{"compound": "substitutional nitrogen impurity (N_O) in low-density (5.53 g cm⁻³) amorphous InGaZnO4", "system": "original local environment of the O site: 2 Zn at 2.07 and 2.17 Å, 2 In at 2.09 and 2.15 Å", "method": "HSE06", "remark": "a learned potential made the glass; not checked against measurements, and a related check on crystals missed; the RPA puts such levels lower in energy; one site in one model", "(+/-) charge transition level below the CBM [eV]": 0.88}